LiAg2Cd (Fm-3m) was studied in PET-MAD-S 1.6 (machine-learned potential), where its lowest optical phonon at the zone centre (negative if imaginary) equals 89.98 cm⁻¹.
CuPt-ordered InGaAs2 (R3m) (-1% biaxial strain in the (0001) plane) was studied in GGA-PBEsol, where its lowest optical phonon at the zone centre (negative if imaginary) equals 46.48 cm⁻¹.
2H-SiC (P63mc) (-1% uniaxial strain along [0001]) was studied in non-SCC DFTB (tight binding), where its lowest optical phonon at the zone centre (negative if imaginary) equals 274.1 cm⁻¹.
Hf2ZrSe6 (P-31m) was studied in PET-MAD-S 1.6+D3(BJ) (machine-learned potential), where its lowest optical phonon at the zone centre (negative if imaginary) equals 59.85 cm⁻¹.
HfTaSi2 (P4/mmm) was studied in MACE-MPA-0 (machine-learned potential), where its lowest optical phonon at the zone centre (negative if imaginary) equals 58.47 cm⁻¹.
Within SevenNet-0 (machine-learned potential), MgGeO2 (Pmn2_1) (remark: doubtful: it relaxed to a cell whose proportions differ from the given one's by over 8%) is found to have a lowest optical phonon at the zone centre (negative if imaginary) of -64.71 cm⁻¹.
Within GGA-PBEsol, LaLuAl2O6 (Imm2) is found to have a lowest optical phonon at the zone centre (negative if imaginary) of -62.09 cm⁻¹, a mean electronic relative permittivity of 4.465 and a long-wavelength refractive index (mean over directions) of 2.113.
A sheet of GeSc2Te4 was studied in GGA-PBEsol, where its lowest optical phonon at the zone centre (negative if imaginary) equals 39.54 cm⁻¹.
Within GFN1-xTB (tight binding), GaB3N3P (Pmm2) is found to have a lowest optical phonon at the zone centre (negative if imaginary) of -213.9 cm⁻¹.
Within LDA, ScPbPCl2 (P-6m2) is found to have a lowest optical phonon at the zone centre (negative if imaginary) of -113.5 cm⁻¹.
Sr3Ru2SnO9 (Cmmm) was studied in MACE-MPA-0 (machine-learned potential), where its lowest optical phonon at the zone centre (negative if imaginary) equals -97.36 cm⁻¹.
Within PBE+D3(BJ), HfSSe (P2_1/m) (under uniaxial strain of -0.8% in the [001] direction) is found to have a lowest optical phonon at the zone centre (negative if imaginary) of 59.65 cm⁻¹.
CaH12O6I2 (P321) was studied in SevenNet-l3i5 (machine-learned potential), where its lowest optical phonon at the zone centre (negative if imaginary) equals 41.65 cm⁻¹.
In2GaAlSe6 (P-6m2) was studied in SevenNet-0 (machine-learned potential), where its lowest optical phonon at the zone centre (negative if imaginary) equals -76.99 cm⁻¹.
A nanosheet of ZrCl (under an in-plane biaxial strain of +0.8%) was studied in LDA, where its lowest optical phonon at the zone centre (negative if imaginary) equals 83.17 cm⁻¹.
Within LDA, γ-MoC (P-6m2) is found to have a lowest optical phonon at the zone centre (negative if imaginary) of 561.2 cm⁻¹.
Within GGA-PBE, AlB2N3 (Cm) (under uniaxial strain of +2% in the [001] direction, other dimensions fixed) is found to have a lowest optical phonon at the zone centre (negative if imaginary) of 170.5 cm⁻¹ and a mean electronic relative permittivity of 4.864.
NaCuS (P4/nmm) ((001) in-plane biaxial strain of +2%) was studied in r²SCAN, where its lowest optical phonon at the zone centre (negative if imaginary) equals 67.90 cm⁻¹.
Within MACE-MPA-0 (machine-learned potential), La2FeAlO6 (I4/m) is found to have a lowest optical phonon at the zone centre (negative if imaginary) of -109.8 cm⁻¹.
CdHgSTe (R3m) ((0001) in-plane biaxial strain of -3%) was studied in Stillinger-Weber (force field), where its lowest optical phonon at the zone centre (negative if imaginary) equals 55.67 cm⁻¹.
Within GGA-PBE, SnSiC2 (R3m) is found to have a lowest optical phonon at the zone centre (negative if imaginary) of 117.7 cm⁻¹.
SiGe (Pmna) (strained +3% in shear between [100] and [010]) was studied in MACE-MPA-0 (machine-learned potential), where its lowest optical phonon at the zone centre (negative if imaginary) equals 87.19 cm⁻¹.
Within GGA-PBE, BaAg2Se2 (I4/mmm) is found to have a lowest optical phonon at the zone centre (negative if imaginary) of 44.63 cm⁻¹.
Within PBEsol+D3(BJ), cubic KCdF3 is found to have a lowest optical phonon at the zone centre (negative if imaginary) of -32.39 cm⁻¹, a mean electronic relative permittivity of 2.371, a long-wavelength refractive index (mean over directions) of 1.540 and a birefringence (extraordinary less ordinary index) of 0.000. Experimentally, KCdF3 (Pnma) has a refractive index of 1.46 (at 589 nm).
InYAl2N4 (P-42m) was studied in GGA-PBEsol, where its lowest optical phonon at the zone centre (negative if imaginary) equals 134.7 cm⁻¹.
hexagonal close-packed Lu (under uniaxial strain of -2.25% in the [0001] direction, other dimensions fixed) was studied in GGA-PBE, where its lowest optical phonon at the zone centre (negative if imaginary) equals 72.92 cm⁻¹.
SnSiS4 (Fmm2) was studied in MACE-MPA-0 (machine-learned potential), where its lowest optical phonon at the zone centre (negative if imaginary) equals 16.09 cm⁻¹.
Within PBE+D3(BJ), monoclinic InSe ((001) in-plane biaxial strain of +2.4%) is found to have a lowest optical phonon at the zone centre (negative if imaginary) of 43.50 cm⁻¹.
GeS (R3m) was studied in PW91, where its lowest optical phonon at the zone centre (negative if imaginary) equals 123.5 cm⁻¹.
chalcopyrite CdSiAs2 (I-42d) was studied in PET-OMat-S (machine-learned potential), where its lowest optical phonon at the zone centre (negative if imaginary) equals 46.75 cm⁻¹.
NaSrIn3P4 (P-43m) was studied in GGA-PBE, where its lowest optical phonon at the zone centre (negative if imaginary) equals 65.17 cm⁻¹.
Within GGA-PBEsol, Ga2CS (R3m) (under uniaxial strain of +2% in the [0001] direction) is found to have a lowest optical phonon at the zone centre (negative if imaginary) of 99.26 cm⁻¹.